Task: estimate the PBEsol on rescaled r2SCAN geometries result for a free-standing 1.09 nm thick (110) film of Ir (Fm-3m) (8 atomic layers, with 9.5 F atoms/nm² adsorbed in an ordered layer on the top face, 300 K, current along [1-10]) (remark: not checked against measurements; functionals differ widely on its moments).
Answer: width-normalized ballistic conductance at ΔEF = -0.2 eV 17.4 G₀/nm, width-normalized ballistic conductance at ΔEF = -0.1 eV 17.3 G₀/nm, width-normalized ballistic conductance at ΔEF = +0.1 eV 18.9 G₀/nm and width-normalized ballistic conductance at ΔEF = +0.2 eV 19.8 G₀/nm

Task: estimate the LAK on r2SCAN geometries result for an In atom (bonded to 5 O at 2.05 to 2.37 Å) in amorphous InGaZnO4 of low density (4.75 g/cm³) (defect-free, quenched sample 2) (remark: such values missed their lab check, which had only other elements; a learned potential made the glass).
Answer: C_Q(¹¹⁵In) 134 MHz

Q: What does optB88-vdW//PBE0-D3(BJ) give for the gas-phase reaction Al(CH3)2Cp → Al(cyclo[CCHCHCHCH])(CH3) + CH4 (remark: the same calculation in ωB97M-V missed its lab check on main-group barriers)?
A: The ΔH‡_298 (single step) is 258.9 kJ mol⁻¹.

Task: estimate the transition-state theory on r2SCAN+rVV10 (no better than guessing on published processes) result for the initial uptake of bis(ethylcyclopentadienyl)ruthenium after the inhibitor (diethylamino)trimethylsilane (100 Pa; a full layer wherever it stays) on bare Cu(111) vs. methylated amorphous SiO2 standing in for SiOCH, σ(Si-CH3) = 2.8 nm⁻², σ(OH) = 1.4 nm⁻² (precursor at 10 Pa) (remark: this method missed its lab check on sticking probabilities; first steps on ideal surfaces, not a film's selectivity; one patch of a glass that a learned potential made; the slab may have a lower form; this approach missed its lab check on selectivity; uptake on Cu(111) may be too high).
Answer: log10 of the uptake rate ratio of Cu(111) to SiOCH at 250 °C 19.8 and log10 of the uptake rate ratio of Cu(111) to SiOCH at 350 °C 16.4

Q: What does HSE06 on r2SCAN+rVV10 geometries give for substitutional nitrogen at the O site in the 180° polarization domain wall lying on (010) in Pca2_1 HfO2 (with the tetragonal pattern kept and the polar layers in register, charge -1, defect at (0.25, 0.75, 0.25) of the non-polar parent's cell, 3-fold O site, one defect per 53 Å² of wall) (remark: not checked against measurements; the wall is held partway through a step, so it depends on the defects' spacing; uncorrected for its images' field, which can attract the wall)?
A: The defect–wall interaction energy, with attraction counted as positive is 0.171 eV.

Q: What does r2SCAN+rVV10 give for the etch step (*Si)3Si• + COF2(g) → (*Si)3SiF + COF(g) (the dangling bond taking F from COF2) on H-covered Si(111) with one adatom bound to each topmost Si (1.15 nm² cell) (remark: this method missed its lab check on barriers; a lower path may exist; semilocal DFT tends to lower or remove radicals' barriers)?
A: The intrinsic activation barrier (referenced to the adsorbed reactants) is 1.07 eV, the E(TS) − E(separated reactants) is 0.87 eV, the reverse barrier from the adsorbed products is 1.57 eV and the effective activation energy Ea,eff (largest rise from any state to any subsequent state, desorption included) is 1.07 eV.

Q: What does r2SCAN on HSE06 geometries give for the V_O defect in theta-alumina (C2/m) (charge -1, spin 1/2, on the O site with 3 Al at a mean 1.79 Å, about Cs symmetry, nucleus: Al with 3 O at 1.81 to 1.88 Å and 1 Al at 2.46 Å, 3.04 Å from the atom with the most spin, mean of 2 alike) (remark: the isotropic part lacks core polarization)?
A: The a_iso(²⁷Al) is 158 MHz and the axial hyperfine coupling constant b of ²⁷Al with A∥ = a + 2b is 23.9 MHz.

Q: What does ωB97M-V//PBE0-D3(BJ) give for the gas-phase reaction HfCl3(NiPr2) → HfCl3 + NiPr2 (remark: not checked against measurements)?
A: The bond dissociation enthalpy at 298 K is 407.3 kJ mol⁻¹, the Gibbs free energy of reaction at 298 K and 1 bar is 349 kJ mol⁻¹, the Gibbs free energy of reaction at 500 K and 1 bar is 308 kJ mol⁻¹ and the Gibbs free energy of reaction at 700 K and 1 bar is 267 kJ mol⁻¹.

Task: estimate the ωB97M-V//PBE0-D3(BJ) result for gaseous Sn(nacnac)2 (nacnac: N,N'-dimethyl-2,4-pentanediiminato).
Answer: ground-state spin multiplicity (2S+1) 1

Task: estimate the r²SCAN result for Mn at the Cu/β-Si3N4 coincidence phase boundary, (111) plane of Cu against (0001) plane of β-Si3N4 (one solute atom per 0.50 nm², matched at 9:1 surface cells, rotated by 0°, Si3N4 strained by -0.3% and -0.3%) (remark: not checked against measurements; an idealized interface, with no sites tried inside the Si3N4).
Answer: segregation energy at the preferred site with respect to the substitutional position in bulk Cu (negative = exothermic) -0.42 eV

Q: What does r2SCAN on r2SCAN+rVV10 geometries give for the adsorbed product of the step H2 → H* + H* (H2 dissociates at a bond to H) on clean W(110) (coverage 0.88 per nm²) (remark: the product may have lower forms)?
A: The work function Φ of the adsorbate/substrate system is 4.85 eV.

Task: estimate the LC-ωPBE-D3(BJ)/SMD//B3LYP-D4 result for the aqueous oxidation of the Ge-Ge bond of Ge(GeH3)F2-GeH3 (a cluster model of germanium) by HO2⁻ (3 further explicit waters, etchant at 1 mol/L, multistep oxidation) (remark: this method missed its lab check; the change with temperature is unreliable; ωB97M-V's barriers for Ge and SiGe are far above those from measured etch rates).
Answer: common logarithm of the transition-state theory (TST) rate per bond per second in 1 molar etchant at 80 °C -3.4

Q: What does optB88-vdW//rev-vdW-DF2 give for NH/IrSi(011), Si-terminated (axes b < a < c) (1.57 nm² cell) (remark: not checked against measurements; lies above a mixture of thinner and denser layers in rev-vdW-DF2)?
A: The mean formation energy per adsorbate at 2.5 per nm², against NH3(g) and H2(g) is 0.44 eV, the mean formation energy per adsorbate at 5.1 per nm², against NH3(g) and H2(g) is 0.35 eV and the mean formation energy per adsorbate at 7.6 per nm², against NH3(g) and H2(g) is 0.29 eV.

Task: estimate the scalar-relativistic LDA result for the Ni–Ru pair (neutral atoms, isolated) (lowest electronic state found, relative to the separate atoms) (remark: not checked against measurements).
Answer: interaction energy at a separation of 1.3 Å 19.83 eV, interaction energy at a separation of 1.4 Å 9.879 eV, interaction energy at a separation of 1.5 Å 3.903 eV, interaction energy at a separation of 1.6 Å 0.355 eV, interaction energy at a separation of 1.8 Å -3.379 eV and interaction energy at a separation of 2 Å -4.431 eV

Q: What does a mean-field microkinetic model on optB88-vdW//rev-vdW-DF2 (worse than guessing on published processes) give for thermal Al3Ti ALD with the TiCl4–Al(N(CH3)2)3–H2 pulse sequence on the Al-terminated Al3Ti(110) starting surface (doses: 10 Pa for 2 s then 100 Pa for 10 s then 100 Pa for 10 s, with 5 s purges) (remark: this model missed its lab check; saturation is unsure, as dense layers rebuild the surface; no growth of Al3Ti, with solid TiC favoured; that may be false, as this functional puts deposition too far uphill; not yet steady)?
A: The net Al atom uptake per ALD cycle at 100 °C is -0.0092 atoms/nm² and the net Ti atom uptake per ALD cycle at 100 °C is 0.019 atoms/nm².

Task: estimate the B2GP-PLYP-D3(BJ)//ωB97X-D3(BJ) result for gas-phase dissociative attachment (e + Nb(OH)4 → OH⁻ + Nb(OH)3) (remark: not checked against measurements; a ground state's spin is unsure).
Answer: thermodynamic threshold (T = 0 K) 2.73 eV

Q: What does ωB97M-V/C-PCM//B3LYP-D4 give for the reaction of NH3 with Ga(OH)2(H2O)–OGa(OH)2(H2O) (model compound for Ga2O3) that cleaves the Ga–O linkage in aqueous solution (3 further explicit waters, etchant at 1 mol/L, a path on which the metal first binds the new group) (remark: this method missed its lab check; the change with temperature is unreliable; the metal has fewer neighbors than in many solids, so may react far more easily than its film; the metal may hold too few waters; ωB97M-V's barriers on metals are below measured ones; forms with a further bridge, which can be much lower, were left out)?
A: The common logarithm of the transition-state theory (TST) rate per bond per second in 1 molar etchant at 80 °C is 6.7.

Task: estimate the r2SCAN+rVV10 result for 5-atom Rh cluster on α-SiO2(101) (cristobalite) with a surface Cl density of 4.9 nm⁻² (lowest heaped or upright form) (remark: may include a change of the surface itself).
Answer: closest Rh···Rh contact within the cluster 2.36 angstrom, shortest bond length to surface O 2.18 angstrom, Σq_Bader over the cluster atoms 0.16 e, net Hirshfeld spin moment of the cluster 2.9 Bohr magnetons and adhesion energy relative to the free cluster frozen in its supported geometry (positive = bound) 2.22 eV

Task: estimate the LC-ωPBE result for a C dangling bond (backed by three Si) near the interface of nitrided SiO2 on 4H-SiC(11-20) (0.7 Å into the 4H-SiC from interface 2, total charge 0, reaction: C• + H2 → C-H + H) (remark: one path at one site in one model; the same calculation in HSE06 missed its lab check).
Answer: activation energy of the forward reaction 0.67 eV, barrier height for the reverse reaction 0.70 eV and energy of the final state relative to the initial state -0.03 eV

Task: estimate the r2SCAN+rVV10 on rescaled PBEsol geometries result for the ledge along [1-10] on the (110)-oriented surface of ruthenium aluminide (Pm-3m) (unreconstructed, one layer high, from the vicinal (3 3 -1) surface with terraces 8.9 Å wide, lowest-energy edge termination in PBEsol at midway chemical potentials, whose least coordinated atom is Al with 7 neighbours, with 0.5 more Al atoms per period than the crystal and its terraces would have) (remark: such dipoles came out smaller than the few measured ones).
Answer: step dipole moment per repeat unit (positive when it reduces the work function) 0.081 D

Q: What does HSE06 on r2SCAN+rVV10 geometries give for an isolated slab with 6 metal-atom layers built from bulk P21/c HfO2 in the (001) orientation (with 1 × (O replaced by 2 Cl) on each face per 26 Å² cell) (remark: not checked against measurements; the k-mesh can miss a band edge)?
A: The Eea relative to the bulk conduction-band edge (mean of both sides) is 3.46 eV.

Task: estimate the r2SCAN+rVV10 result for one Sc atom on a free-standing pristine MoTe2 monolayer with the trigonal prismatic 1H structure (where it lands, in a periodic sheet of 63 atoms).
Answer: highest occupied molecular orbital (HOMO) energy with respect to the vacuum on the atom's side of the sheet -3.65 eV and ε_LUMO relative to E_vac on the atom's side -3.47 eV

Q: What does RPBE + Boltzmann transport give for B20 cobalt monosilicide (remark: the same calculation in r2SCAN missed its lab check)?
A: The λ_mfp at 295 K, from ρλ/ρe-ph is 14.2 nm and the λe (current-weighted, T = 295 K) is 26.2 nm.

Q: What does transition-state theory on HSE06-D3(BJ)//r2SCAN+rVV10 give for the reaction [C2H3O2]* + Mo(C6H6)2 → [C2H3O2]Mo(C6H6)* + C6H6 at a full inhibitor layer of acetic acid (bound by AcOH + NH2* → C2H3O2* + NH3; 4.3 per nm²) on amorphous Si3N4 with 4.3 NH2 and 4.3 NH per nm² (1.16 nm² cell, gas at 10 Pa) (remark: not checked against measurements; from a constrained structure, not a true saddle; its edge-sharing tetrahedra may be unusually reactive; one patch of a glass that a learned potential made; the slab has a lower form; the true top may be higher; with estimated vibrations)?
A: The log10[k(250 °C)/s⁻¹] for the adsorbed precursor state reacting is 4.2.